Simulation summary

- La2O2(SO4) (lanthanum oxysulfate) (space group C2/c), oxygen interstitial (O_i): r²SCAN with HSE06 band edges no. of unpaired e⁻ (charge +2) 0.00, no. of unpaired e⁻ (charge +1) 1, no. of unpaired e⁻ (charge 0) 0.00, no. of unpaired e⁻ (charge -1) 1, no. of unpaired e⁻ (charge -2) 0.00
- Ga2Mn2Se5 (space group P-3m1): r²SCAN+rVV10 E_exfol 16.3 meV/Å^2, E_exf 23 meV per atom, ionisation energy of the monolayer 4.42 eV, monolayer EA 4.03 eV